DFT results

When trigonal RbKCd$_2$P$_2$ (P-3m1, No. 164) is calculated with DFT-PBEsol, the bulk modulus B$_0$ is 33 GPa.

When tetragonal CaZnLaAg (P4mm, No. 99) is calculated with PET-OMat-S (machine-learned potential), the elastic stiffness coefficient c$_{44}$ is 22.82 GPa, the ν (Hill average) is 0.273, the v$_L$ (polycrystal) is 3.383 km s⁻¹, the transverse sound velocity v$_t$ of the polycrystalline aggregate is 1.891 km s⁻¹ and the θ$_D$ from the mean sound velocity is 210.0 K.

When hexagonal YbHgSn (P6$_3$mc, No. 186) ((0001) plane strained biaxially by +2%) is calculated with MACE-MPA-0 (machine-learned potential), the atomic volume is 27 Å^3/atom.

We ran DFT (LDA) on MoPt2 (Immm) (-1% uniaxial strain along [100]) and found that its density of states N(E) averaged over approximately E$_F$ ± 0.2 eV is 0.631 states/eV per atom and its mean carrier speed at the Fermi energy is 5.194 10⁵ m/s.

When orthorhombic AgPt$_2$Cu (Pmmm, No. 47) is calculated with DFT (LDA), the atomic volume is 14 Å^3/atom.

We ran hybrid DFT (HSE06) on CsNaOsO4 (I-4) and found that its ρ is 4.054 g cm⁻³, its ⟨d$_{NN}$⟩ is 2.052 Å, its a is 6.437 Å, its lattice parameter c is 8.110 Å and its Cs-site bond length averaged over the 8 nearest neighbours is 3.242 Å.

When monoclinic InGa$_2$AlSb$_2$As$_2$ (Cm, No. 8) is calculated with DFT (LDA), the lowest ω$_{opt}$(Γ) (< 0 if imaginary) is 45.56 1/cm.

When CuSiSbS (R3m) is calculated with DFT (r2SCAN), the atomic volume is 22 Å^3/atom.